Calculated properties

We ran PBEsol on Si: the Si(001) surface with 1 N and 3 O added, structure 0b3842 and found that its E − E_start is 0.24 eV.